Calculated properties

## trigonal Ga$_{2}$AlN$_{2}$P (P3m1)
DFT (r2SCAN) results
computed E$_{gap}$: 0.00 eV

## hexagonal K$_{4}$Na$_{2}$AsBi (P$\bar{6}$m2)
WC results
remark: doubtful: the gap is so narrow that the bands may be crossed or inverted
computed E$_{gap}$: 0.02 eV

## rhombohedral Zn$_{2}$Ga$_{3}$ScO$_{8}$ (R$\bar{3}$m), fixed Zn$_{2}$Ga$_{3}$AlO$_{8}$ cell
rSCAN results
computed E$_{gap}$: 3.63 eV

## MgHg3S2Te2 (R3m)
DFT-PBEsol results
computed E$_{gap}$: 0.00 eV

## Cd5HgZn2S8 (P3m1)
DD-PBE0 results
computed E$_{gap}$: 1.86 eV

## 8H-SiC (P6$_{3}$mc), ε = +3% along [0001], all other strain components zero
DD-r2SCANH results
computed E$_{gap}$: 2.86 eV
observed: unstrained SiC (8H, P63mc): band gap = 2.86 eV (indirect, exciton gap)

## orthorhombic BaAg$_{2}$Sb$_{4}$ (Fddd)
hybrid DFT (HSE06) results
remark: doubtful: it relaxed to a cell whose proportions differ from the given one's by over 8%
computed E$_{gap}$: 0.00 eV

## hexagonal CdHOBr (P6$_{3}$mc)
DD-PBE0 results
computed E$_{gap}$: 3.67 eV